Computed values

r2SCAN+rVV10 gives CuSnGeTe3 (P21/m) an electrons per atom (filled shells, Cu 3d) of 9.8, a band centre from the Fermi level (filled shells, Cu 3d) of -2.70 eV, an electrons per atom (filled shells, Sn 5s) of 1.8, a band centre from the Fermi level (filled shells, Sn 5s) of -6.17 eV, an electrons per atom (filled shells, Sn 5p) of 2.0 and an electrons per atom (filled shells, Ge 4s) of 1.8.